Computed values

osmium [No. 194], vacancy-trapped nitrogen, equilibrium vacancies, 1 bar NH$_3$ + 1 bar H$_2$, compound formation excluded
functional: r²SCAN+rVV10 on rescaled r²SCAN geometries
remark: not checked against measurements
log₁₀ solubility of N (N/host atomic ratio) at 100 °C: -67.2
log₁₀ solubility of N (N/host atomic ratio) at 400 °C: -36.5
log₁₀ solubility of N (N/host atomic ratio) at 800 °C: -22.1

TiB2 [P6/mmm], interstitial N, under 1 bar each of NH3 and H2, if no compound forms
functional: PBEsol on rescaled r²SCAN geometries
remark: not checked against measurements
log₁₀ solubility of N (N/host atomic ratio) at 100 °C: -70.2
log₁₀ solubility of N (N/host atomic ratio) at 400 °C: -38.4
log₁₀ solubility of N (N/host atomic ratio) at 800 °C: -23.3

IrO2 [P42/mnm], interstitial N, N takes a site of O and pushes that atom out, under 1 bar each of NH3 and H2, if no compound forms
functional: PBEsol on rescaled r²SCAN geometries
remark: not checked against measurements
log₁₀ solubility of N (N/host atomic ratio) at 100 °C: -60.9
log₁₀ solubility of N (N/host atomic ratio) at 400 °C: -33.3
log₁₀ solubility of N (N/host atomic ratio) at 800 °C: -20.3

vanadium aluminium carbide [No. 194], N interstitial, NH$_3$/H$_2$ atmosphere at 1 bar per gas, in the absence of compound formation
functional: r²SCAN+rVV10 on rescaled r²SCAN geometries
remark: not checked against measurements; beyond the dilute limit, so only a formal value
log₁₀ solubility of N (N/host atomic ratio) at 100 °C: 3.6
log₁₀ solubility of N (N/host atomic ratio) at 400 °C: 2.2
log₁₀ solubility of N (N/host atomic ratio) at 800 °C: 1.8